DFT results

Crystal	Case	Functional	Remark	Nitrogen–carbon bond length [Å]	Nitrogen–silicon bond length [Å]	Accepted H-bond length (H···acceptor, O donor) [Å]	Height above the topmost non-hydrogen atom of the adsorbate-free surface [Å]
amorphous SiO2 with 4.1 OH per nm²	N atom (in a molecule with no bond to the surface; bonded to 2 C and Si; accepting an H bond from O) of intact adsorbed SiMe3(NMe2), coverage 0.69 per nm²	r2SCAN+rVV10	one small patch, and a learned potential made the glass; the surface is metastable, as it has a lower form	1.47	1.80	1.51	1.2